Calculated properties

With CCSD(T)//ωB97X-D3(BJ), we obtain for gaseous RuHF3 (name: trifluorohydridoruthenium) (remark: not checked against measurements; a ground state's spin is unsure) a vertical ionization energy of 10.75 eV, an adiabatic IP of 10.53 eV, a vertical EA of 1.58 eV and an adiabatic electron affinity Eea of 3.28 eV.
Calculations on gaseous Li(dmae) (name: (2-dimethylaminoethoxo)lithium) with B2GP-PLYP-D3(BJ)//ωB97X-D3(BJ) (remark: not checked against measurements) yield a vertical ionization energy of 7.71 eV and an adiabatic IP of 7.33 eV.
With B2GP-PLYP-D3(BJ)//ωB97X-D3(BJ), we obtain for gaseous RuOI (name: iodooxoruthenium) (remark: not checked against measurements; a ground state's spin is unsure; lacks the spin-orbit correction) a vertical ionization energy of 9.21 eV.
With ωB97M-V//ωB97X-D3(BJ), we obtain for gaseous MoO(OMe) (name: methoxooxomolybdenum) (remark: not checked against measurements) a vertical ionization energy of 7.76 eV, an adiabatic IP of 7.61 eV, a vertical EA of 0.97 eV, an adiabatic electron affinity Eea of 1.05 eV and a first VDE of the corresponding monoanion of 1.08 eV.
With PBE0-D3(BJ)//ωB97X-D3(BJ), we obtain for gaseous Al(tBu) (name: (tert-butyl)aluminium) a vertical ionization energy of 7.08 eV and an adiabatic IP of 6.83 eV.
Calculations on gaseous Mo(O)H2 (name: dihydridooxomolybdenum) with ωB97M-V//ωB97X-D3(BJ) (remark: not checked against measurements) yield a vertical ionization energy of 9.46 eV, an adiabatic IP of 8.33 eV and a vertical EA of 1.34 eV.
With ωB97M-V//ωB97X-D3(BJ), we obtain for gaseous Si(OH)(OMe)2 (name: hydroxodimethoxosilicon) (remark: not checked against measurements) a vertical ionization energy of 7.69 eV, an adiabatic IP of 6.14 eV, a vertical EA of 0.64 eV, an adiabatic electron affinity Eea of 1.53 eV and a first VDE of the corresponding monoanion of 2.47 eV.
Calculations on gaseous VCl3(SH) (name: trichloro(sulfanyl)vanadium) with PBE0-D3(BJ)//ωB97X-D3(BJ) (remark: not checked against measurements) yield a vertical ionization energy of 9.22 eV, an adiabatic IP of 9.06 eV, a vertical EA of 3.14 eV, an adiabatic electron affinity Eea of 3.62 eV and a first VDE of the corresponding monoanion of 3.99 eV.
With PBE0-D3(BJ)//ωB97X-D3(BJ), we obtain for gaseous AlEtCl (name: chloro(ethyl)aluminium) (remark: not checked against measurements) a vertical ionization energy of 7.68 eV, a vertical EA of 1.01 eV, an adiabatic electron affinity Eea of 1.43 eV and a first VDE of the corresponding monoanion of 1.75 eV.
Calculations on gaseous Te(iPr)F (name: fluoro(isopropyl)tellurium) with CCSD(T)//ωB97X-D3(BJ) (remark: not checked against measurements) yield a vertical ionization energy of 8.31 eV, an adiabatic IP of 8.24 eV, a vertical EA of 0.22 eV, an adiabatic electron affinity Eea of 0.94 eV and a first VDE of the corresponding monoanion of 1.82 eV.
With CCSD(T)//ωB97X-D3(BJ), we obtain for gaseous BH2(NEt2) (name: (diethylamino)borane) a vertical ionization energy of 9.45 eV.
Calculations on gaseous AlMeEt (name: ethyl(methyl)aluminium) with PBE0-D3(BJ)//ωB97X-D3(BJ) (remark: not checked against measurements) yield a vertical ionization energy of 6.95 eV, a vertical EA of 0.53 eV, an adiabatic electron affinity Eea of 0.82 eV and a first VDE of the corresponding monoanion of 1.04 eV.
Calculations on gaseous CdCl (name: cadmium monochloride) with PBE0-D3(BJ)//ωB97X-D3(BJ) (remark: not checked against measurements) yield a vertical ionization energy of 8.73 eV, an adiabatic IP of 8.66 eV, a vertical EA of 1.99 eV, an adiabatic electron affinity Eea of 2.24 eV and a first VDE of the corresponding monoanion of 2.56 eV.
Calculations on gaseous SnMe3(NMe2) (name: (dimethylamido)trimethyltin) with ωB97M-V//ωB97X-D3(BJ) (remark: not checked against measurements) yield a vertical ionization energy of 7.62 eV and an adiabatic IP of 6.99 eV.
Calculations on gaseous W(vinyl)Cl5 (name: pentachloro(vinyl)tungsten) with ωB97M-V//ωB97X-D3(BJ) (remark: not checked against measurements) yield a vertical ionization energy of 10.08 eV, an adiabatic ionisation potential (AIP) for forming the rearranged cation of 7.25 eV and a vertical EA of 3.77 eV.
With r²SCAN-D4//ωB97X-D3(BJ), we obtain for gaseous Mo(EtCp)(CO)2(NO) (name: dicarbonyl(ethylcyclopentadienyl)(nitrosyl)molybdenum) (remark: not checked against measurements; the double hybrid and the other functionals disagree) a vertical ionization energy of 7.73 eV and an adiabatic IP of 7.54 eV.
Calculations on gaseous Nb(NtBu)(NEt2) (name: (tert-butylimido)(diethylamido)niobium) with B2GP-PLYP-D3(BJ)//ωB97X-D3(BJ) (remark: not checked against measurements; a ground state's spin is unsure) yield a vertical ionization energy of 6.08 eV, an adiabatic ionisation potential (AIP) for forming the rearranged cation of 5.09 eV, a vertical EA of 0.44 eV, an adiabatic electron affinity Eea of 0.60 eV and a first VDE of the corresponding monoanion of 0.69 eV.
With r²SCAN-D4//ωB97X-D3(BJ), we obtain for gaseous W(OMe)4 (name: tetramethoxotungsten) (remark: not checked against measurements) a vertical ionization energy of 6.43 eV, an adiabatic IP of 5.87 eV, an adiabatic electron affinity Eea of 0.19 eV and a first VDE of the corresponding monoanion of 0.92 eV.
Calculations on gaseous PdI2 (name: palladium diiodide) with r²SCAN-D4//ωB97X-D3(BJ) (remark: not checked against measurements) yield a vertical ionization energy of 8.49 eV, an adiabatic ionisation potential (AIP) for forming the rearranged cation of 8.71 eV and an adiabatic electron affinity Eea of 3.69 eV.
With ωB97M-V//ωB97X-D3(BJ), we obtain for gaseous CF3OCH3 (name: methyl trifluoromethyl ether) a vertical ionization energy of 12.18 eV and an adiabatic IP of 11.34 eV.
Calculations on gaseous InMe3(NCMe) (name: (acetonitrile)trimethylindium) with r²SCAN-D4//ωB97X-D3(BJ) (remark: not checked against measurements) yield a vertical ionization energy of 7.82 eV, an adiabatic IP of 6.92 eV, an adiabatic electron affinity Eea of 0.32 eV and a first VDE of the corresponding monoanion of 1.75 eV.
With r²SCAN-D4//ωB97X-D3(BJ), we obtain for gaseous TeS2 (name: tellurium disulfide) (remark: not checked against measurements) a vertical ionization energy of 9.29 eV, an adiabatic ionisation potential (AIP) for forming the rearranged cation of 8.51 eV, a vertical EA of 2.45 eV and a first VDE of the corresponding monoanion of 2.63 eV.
Calculations on gaseous GeI (name: iodogermylidyne radical) with CCSD(T)//ωB97X-D3(BJ) (remark: not checked against measurements) yield a vertical ionization energy of 7.22 eV, an adiabatic IP of 7.18 eV and an adiabatic electron affinity Eea of 1.52 eV.
With PBE0-D3(BJ)//ωB97X-D3(BJ), we obtain for gaseous AlMe(acac) (name: (acetylacetonato)(methyl)aluminium) (remark: not checked against measurements) a vertical ionization energy of 6.13 eV, an adiabatic IP of 4.95 eV and a vertical EA of 0.44 eV.